r2SCAN+rVV10 on rescaled rev-vdW-DF2 geometries gives substitutional W at the Rh site 4.3 Å below the Al/Rh-terminated RhAl(110) surface (remark: the same calculation in rev-vdW-DF2 missed its lab check on pure metals) an E_sub (W replacing Rh, solid W and Rh as references) of 3.72 eV.
rev-vdW-DF2 predicts that Hf_Si in PtSi(011) (Si termination, depth 1.9 Å) (axes b < a < c) (remark: this method missed its lab check on pure metals) has an E_sub (Hf replacing Si, solid Hf and Si as references) of 0.26 eV and an energy change on moving the impurity to this site from an equivalent site 5.1 Å below the surface of 0.08 eV.
BEEF-vdW on rescaled rev-vdW-DF2 geometries predicts that Cu in place of one Mo atom 3.0 Å below the Mo(100) surface (remark: the same calculation in rev-vdW-DF2 missed its lab check on pure metals) has an E_sub (Cu replacing Mo, solid Cu and Mo as references) of 1.06 eV and an energy change on moving the impurity to this site from an equivalent site 4.6 Å below the surface of -0.24 eV.
RPBE on rescaled rev-vdW-DF2 geometries gives substitutional Ga (Si site, 2.6 Å deep) in Si-terminated RhSi(011) (MnP prototype) (axes b < a < c) (remark: the same calculation in rev-vdW-DF2 missed its lab check on pure metals) a formation energy of substitutional Ga at the Si site relative to GaH3(g) − 3/2 H2(g) and Si(s) of -0.45 eV and an energy change on moving the impurity to this site from an equivalent site 4.2 Å below the surface of -0.03 eV.